First-principles data

Calculations on 3C-SiC [F-43m] with PBEsol yield a total energy with respect to the P63mc structure of 0.99 meV per atom.